DFT results

With r²SCAN on HSE06 geometries, we obtain for substitutional Ta on the Ti site (TaTi) in rutile titanium(IV) oxide (charge 0, spin 1/2, about C2v symmetry, nucleus: Ti with 6 O at 1.86 to 2.03 Å, 2.86 Å from the atom with the most spin, the lower in isotropic coupling's size of 2 such) (remark: hardly checked against measurements for such a metal; the defect's images may have set the spin's place; the orbital term is left out, and may be large; in a test radical the isotropic part was over 25% off the all-electron value) an A_dip(⁴⁷Ti) (A∥ = A_iso + 2A_dip) of -1.51 MHz.
With PBEsol on HSE06 geometries, we obtain for a Ti–C defect pair (TiGa–CO) in β-gallium sesquioxide (charge 0, spin 1/2, on the Ga site with 6 O at a mean 2.00 Å and the O site with 3 Ga at a mean 1.87 Å, about Cs symmetry, nucleus: Ti with 1 C at 1.91 Å and 5 O at 1.92 to 2.15 Å, part of the defect, 1.91 Å from the atom with the most spin) (remark: transition-metal guests' couplings missed their lab check; this charge is never the stable one; the orbital term is left out, and may be large) an A_dip(⁴⁷Ti) (A∥ = A_iso + 2A_dip) of 3.02 MHz.
With PBEsol on HSE06 geometries, we obtain for a vacancy–Ti defect pair (VO–TiHf) in hafnon (hafnium(IV) silicate) (charge -2, spin 1, about Cs symmetry, nucleus: Ti with 6 O at 2.21 to 2.55 Å, part of the defect and with the most spin) (remark: transition-metal guests' couplings missed their lab check; the orbital term is left out, and may be large) an A_dip(⁴⁷Ti) (A∥ = A_iso + 2A_dip) of -5.36 MHz.
Calculations on Lu on Hf's site next to Ti on Hf's site in monoclinic HfO2 (space group P21/c) (charge +1, spin 1, about C1 symmetry, nucleus: Ti with 7 O at 1.82 to 2.22 Å, part of the defect, 2.08 Å from the atom with the most spin) with DFT-HSE06 (remark: transition-metal guests' couplings missed their lab check; the orbital term is left out, and may be large) yield an A_dip(⁴⁷Ti) (A∥ = A_iso + 2A_dip) of -0.13 MHz.